First-principles data

ordered W0.25Mo0.75 in R-3m / MACE-MPA-0 (machine-learned potential) / energy of formation: 0.0 eV/atom